At the r2SCAN, averaged at 300 K, over all directions level, Zr3WN6 (space group Ia-3) shows an avg. mh* of 0.64 m0.